Simulation summary

Task: estimate the PBEsol result for Zn substituting for Mn in MnAu2 [Pnma] (1 in 8).
Answer: density of states N(E) averaged over approximately E_F ± 0.4 eV 0.514 states/eV per atom, spin polarization ratio near the Fermi energy -5.15 %, total spin moment per cell 4 Bohr magnetons and largest on-site spin moment 3.965 Bohr magnetons

Q: What does LDA give for YCu3Al2 [P6/mmm]?
A: The density of states N(E) averaged over approximately E_F ± 0.4 eV is 0.468 states/eV per atom.

Task: estimate the rev-vdW-DF2 result for gallium at the zinc position in ZnCaTeO₅ [C2/c] (site fraction 1/4) (remark: doubtful: it includes the strain energy of another functional's geometry).
Answer: energy of substitution -0.89 eV

Q: What does BEEF-vdW give for the (0001) surface of MgNi2Cu3 [R-3m] (18.8 Å film) (remark: doubtful: it includes the strain energy of another functional's geometry)?
A: The surface formation energy is 1.09 J/m^2.

Q: What does HSE06 give for hydrogen at the oxygen position in α-TeO₂ (site fraction 1/16)?
A: The energy of substitution is 3.37 eV.

Task: estimate the HSEsol result for nickel at the zinc position in Ga₃Zn₃Hf [R3̄m] (dopant: Ni, 16.7%).
Answer: density of states N(E) averaged over approximately E_F ± 0.4 eV 0.357 states/eV per atom

Task: estimate the r2SCAN result for the (10-10) surface of Rb2AuCl [R-3m] (6.8 Å film).
Answer: conduction band minimum below the vacuum level 2.87 eV

Q: What does PET-OMAD-S (machine-learned potential) give for SnCuAg(100) [I4/mmm] (8.2 Å thick film)?
A: The surface formation energy is 0.89 J/m^2.

Q: What does OFR2 give for AlGa₅N₅As [P3m1]?
A: The calculated gap between the highest occupied and lowest unoccupied levels is 0.000 eV.

Task: estimate the HSE06 result for LaCaPTe [R3m].
Answer: calculated E_g (direct) 2.069 eV and hole effective mass (harmonic mean over directions) 0.358 m_0

Task: estimate the MS-B86bl result for AlNi₂Mo(110) [P4/mmm] (5.7 Å thick film) (remark: doubtful: it includes the strain energy of another functional's geometry).
Answer: surface formation energy 2.31 J/m^2

Task: estimate the evGW@r2SCAN result for tellurium at the selenium position in CdAg₂SiS₂Se₂ [C2] (site fraction 1/8).
Answer: calculated maximum gap around the Fermi energy 1.496 eV and calculated gap between the highest occupied and lowest unoccupied levels 1.496 eV

Q: What does HSE06 give for a neutral indium vacancy (site 1 of 3) in Al₃In₃N₄As₂ [Cm] (36-atom host supercell)?
A: The density of states N(E) averaged over approximately E_F ± 0.4 eV is 0.113 states/eV per atom.

Q: What does PBEsol give for TaMg₂N₃(010) [C2/m] (13.9 Å thick film)?
A: The ionization potential (IP) is 4.60 eV.

Q: What does PBEsol give for ZrY₂Sb₃ [I4/mmm]?
A: The density of states N(E) averaged over approximately E_F ± 0.2 eV is 0.369 states/eV per atom, the polycrystalline shear modulus in the Voigt-Reuss-Hill approximation is 41.66 GPa, the aggregate Young's modulus Y (VRH) is 105.7 GPa, the second-order elastic constant C11 is 127.9 GPa, the second-order elastic constant C12 is 81.70 GPa and the second-order elastic constant C13 is 17.66 GPa.

Task: estimate the LDA result for Y3Au2Al7 [R-3m].
Answer: density of states N(E) averaged over approximately E_F ± 0.4 eV 0.384 states/eV per atom